Computed values

Within r²SCAN, orthorhombic Ba3InAsP2 (Cmce) is found to have a G of 18 GPa and a tensile modulus of 46 GPa.
Within r²SCAN+rVV10, rhombohedral Ta5Se8 (R3m) is found to have a calculated smallest direct gap of 0.17 eV and a calculated E_gap with SO coupling of 0.13 eV.
VBO4 (P2/c) was studied in r²SCAN, where its magnetic moment equals 0.00 Bohr magnetons per atom.
monoclinic PtHfO4 (P2/m) was studied in r²SCAN, at 300 K with vibrations, where its phonon-corrected volume V at room temperature from the r2SCAN meta-GGA equals 11.72 Å³ per atom.
tetragonal CdIn (I41/a) was studied in r²SCAN, from the optical spectrum, where its Drude plasma frequency equals 5.44 eV.
Within r²SCAN, monoclinic Ba2GeO4 (P21/c) is found to have an E_f of -2.72 eV per atom.
Within r²SCAN+rVV10, from the optical spectrum, rhombohedral NaSc3S4 (R-3m) is found to have a Drude plasma frequency of 3.55 eV.
Within HSE, CsZnBi (P63/mmc) is found to have a calculated energy gap of 0.00 eV.
tetragonal LiAlSiS4 (I-4) was studied in r²SCAN+rVV10, where its G equals 23 GPa and its tensile modulus equals 57 GPa.
monoclinic SrTa2Si4O14 (Pc) was studied in at 0 K, r²SCAN, where its largest linear electro-optic coefficient at constant strain equals 29.87 pm/V, its largest clamped electro-optic figure of merit n³r/ε with ε along the field equals 11.24 pm/V and its n³r^S in the optimum orientation equals 174.5 pm/V.
Within r²SCAN's bands fitted to HSE06's (with spin-orbit coupling), orthorhombic Ba2CeS4 (Pbam) is found to have an Eg used (HSE06+SOC) of 2.25 eV.
Within derived from AMSET without the carriers' screening of phonons (r²SCAN's bands fitted to HSE06's, with spin-orbit coupling), and from the phonons' Boltzmann equation (r²SCAN+rVV10), orthorhombic La2YAlTe6 (Cmc21) (temperature: 300) is found to have a dimensionless figure of merit at 900 K, optimized over hole concentration, with the phonon thermal conductivity scaled from 300 K of 0.8.